Simulation summary

Compound; Case; Functional; Remark; Share of the named motion in the band [%]
α-cristobalite SiO2(101) with a single-silanol density of 4.9 nm⁻²; "band of the rock of CH3 bonded to N (mixed with the antisymmetric deformation of CH3 bonded to N; the highest in wavenumber of 3 such; 3 modes per cell) at the reacting site after the step B-O-H* + Hf(NMe2)4 → B-O-Hf(NMe2)3* + HNMe2 (earlier: BCl3 binds at O-H and loses Cl as HCl, then H2O replaces the grafted group's Cl with OH, releasing HCl (twice)), cell area 1.6 nm²"; r2SCAN+rVV10; the product may have lower forms; 67
hydroxylated (-111) surface of monoclinic HfO2 with 2.3 terminal OH/nm² and 2.3 bridging OH/nm²; band of the Hf-O stretch of O bonded to Hf and Si (one mode per cell) at the reacting site after the step O-H* + SiMe3Cl → O-SiMe3* + HCl, cell area 1.3 nm²; r2SCAN+rVV10; "the product may have lower forms; less sure, as it couples to atoms that were held"; 53
AlN(10-10) fully covered with Al–NH2 and N–H groups (one adsorbate per top-layer Al or N); "band of the wag of NH2 bonded to Al (mixed with the bend of NH bonded to Al and Mo; the lower in wavenumber of 2 such; one mode per cell) at the reacting site after the step N-H* + MoO2Cl2 → N-MoO2Cl* + HCl, cell area 0.9 nm²"; r2SCAN+rVV10; "the product may have lower forms; less sure, as it couples to atoms that were held"; 44